Q: What does harmonic transition-state theory on optB88-vdW//rev-vdW-DF2 give for the reaction Al(C2H5)2(Cp)* → Al(C2H5)(Cp)* + C2H5* on Al/Ni-terminated NiAl(110) (remark: the same calculation in rev-vdW-DF2 missed its lab check on barriers)?
A: The log₁₀ of the forward rate constant k<sub>f</sub> (s⁻¹) at 200 °C is 11.5, the log₁₀ of the forward rate constant k<sub>f</sub> (s⁻¹) at 300 °C is 11.8, the log₁₀ of the forward rate constant k<sub>f</sub> (s⁻¹) at 400 °C is 12.0, the base-10 logarithm of the per-site reverse rate constant in s⁻¹ at 300 °C and unit coverages is 9.4 and the log10 of the reactive sticking probability at 300 °C is 0.0.

Q: What does harmonic transition-state theory on r²SCAN+rVV10//rev-vdW-DF2 give for the reaction CH2OH* → CHOH* + H* on Al-terminated γ-TiAl(110) (remark: the same calculation in rev-vdW-DF2 missed its lab check on barriers; the slab's lower magnetic state isn't used)?
A: The log₁₀ of the forward rate constant k<sub>f</sub> (s⁻¹) at 200 °C is 4.6, the log₁₀ of the forward rate constant k<sub>f</sub> (s⁻¹) at 300 °C is 6.0, the log₁₀ of the forward rate constant k<sub>f</sub> (s⁻¹) at 400 °C is 7.1 and the base-10 logarithm of the per-site reverse rate constant in s⁻¹ at 300 °C and unit coverages is 3.9.

Q: What does harmonic transition-state theory on optB88-vdW//rev-vdW-DF2 give for the reaction Si(CH3)3(N(C(CH3)(NCH(CH3)2))(CH(CH3)2))* → iPr-amd* + Si(CH3)3* on Cu(111) (iPr-amd: N,N'-diisopropylacetamidinate) (remark: the same calculation in rev-vdW-DF2 missed its lab check on barriers; the surface itself rearranges)?
A: The log₁₀ of the forward rate constant k<sub>f</sub> (s⁻¹) at 200 °C is -6.0, the log₁₀ of the forward rate constant k<sub>f</sub> (s⁻¹) at 300 °C is -3.1, the log₁₀ of the forward rate constant k<sub>f</sub> (s⁻¹) at 400 °C is -1.0, the base-10 logarithm of the per-site reverse rate constant in s⁻¹ at 300 °C and unit coverages is -3.9 and the log10 of the reactive sticking probability at 300 °C is -11.5.

Q: What does harmonic transition-state theory on r²SCAN+rVV10//rev-vdW-DF2 give for the surface reaction MoO<sub>2</sub>Br<sub>2</sub>_ads → MoOBr<sub>2</sub>_ads + O_ads on Mo(110) with 10.7 × 10¹⁴ cm⁻² of preadsorbed O (1.12 nm² cell) (remark: the same calculation in rev-vdW-DF2 missed its lab check on clean surfaces' barriers; the layer rearranges into a higher form than its reference, and a lower one may exist; it may split as it lands; the layer has a lower arrangement that the search missed; the saddle has no imaginary mode on a rigid slab; an earlier saddle may be higher; may be too fast, as any rise to the separated fragments isn't counted)?
A: The log₁₀ of the forward rate constant k<sub>f</sub> (s⁻¹) at 200 °C is 4.9, the log₁₀ of the forward rate constant k<sub>f</sub> (s⁻¹) at 300 °C is 6.2 and the log₁₀ of the forward rate constant k<sub>f</sub> (s⁻¹) at 400 °C is 7.1.